First-principles data

Within MS-PBEl, La2BiO2 [I4/mmm] is found to have a DOS within ~0.4 eV of EF of 0.156 states/eV per atom.

Within WC, HfCdGa2 [C2/m] is found to have a DOS within ~0.4 eV of EF of 0.328 states/eV per atom.

Within BEEF-vdW, MnNiTe4 [P2/m] is found to have a DOS within ~0.4 eV of EF of 0.630 states/eV per atom, a spin polarization near the Fermi level of -8.64 % and a highest spin moment of any atom of 3.004 Bohr magnetons.

V2MoZn [Immm] was studied in vdW-DF-cx, where its DOS within ~0.4 eV of EF equals 0.926 states/eV per atom.

Cr6Al2GaC3 [C2/m] was studied in MS-PBEl, where its DOS within ~0.4 eV of EF equals 0.664 states/eV per atom, its spin polarization near the Fermi level equals -14.42 % and its highest spin moment of any atom equals 1.850 Bohr magnetons.

Within r²SCAN+D3(BJ), Ti2Ga3B [Imm2] is found to have a DOS within ~0.4 eV of EF of 0.299 states/eV per atom.

La3LuAg4O4 [I4mm] was studied in GGA-PBEsol, where its DOS within ~0.4 eV of EF equals 0.232 states/eV per atom and its frequency of the highest optical mode at Γ in the computed cell equals 561.1 cm^-1.

Within optB88-vdW, TiRhCu2Al8 [P422] is found to have a DOS within ~0.4 eV of EF of 0.498 states/eV per atom.

Within HSE, W4Si3Ge5 [Imm2] (at 15 gigapascals) is found to have a DOS within ~0.4 eV of EF of 0.092 states/eV per atom.

Fe3Zn [R-3m] was studied in r²SCAN, where its DOS within ~0.4 eV of EF equals 0.688 states/eV per atom, its spin polarization near the Fermi level equals -69.70 % and its highest spin moment of any atom equals 2.727 Bohr magnetons.

Within optPBE-vdW, Sr4Sc4In3Ga [I4mm] (uniaxial strain ∥ [110]: +2%) is found to have a DOS within ~0.4 eV of EF of 0.790 states/eV per atom, a strain-induced change in total energy of 1.130 meV atom⁻¹ and a σ (uniaxial, tension positive) of 0.872 GPa.

InScTi2Ag2 [I4mm] was studied in optB88-vdW, where its DOS within ~0.4 eV of EF equals 1.139 states/eV per atom, its spin polarization near the Fermi level equals 10.36 % and its highest spin moment of any atom equals 0.925 Bohr magnetons.

Within r²SCAN, La2Y4SnSiC2 [I4/mmm] is found to have a DOS within ~0.4 eV of EF of 0.455 states/eV per atom and a frequency of the highest optical mode at Γ in the computed cell of 467.5 cm^-1.

Within r²SCAN, TaZr3Ti2N6 [P-3m1] is found to have a DOS within ~0.4 eV of EF of 0.383 states/eV per atom.

La3Au2Zn [P4/mmm] was studied in vdW-DF-C09, where its DOS within ~0.4 eV of EF equals 0.938 states/eV per atom.

NiYSe [Amm2] was studied in r²SCAN+rVV10, where its DOS within ~0.4 eV of EF equals 0.463 states/eV per atom.